Calculated properties

Compound & Space group & Functional & Energy relative to the zinc blende structure [meV/atom] \\
\hline
wurtzite indium monophosphide & - & RPA@r2SCAN & 3.32 \\
NiAs-type magnesium telluride & #194 & DFT (PBEsol) & -21.34 \\
ordered Si0.5Ge0.5 & #51 & CHGNet 0.3.0 (machine-learned potential) & 6.05 \\